Q: What does DFT (PBEsol) give for a thin film exposing the (110) face of WGeSi (thickness of about 12 Å, with substitution of the outermost Ge by Pt)?
A: The work function is 5.1 eV.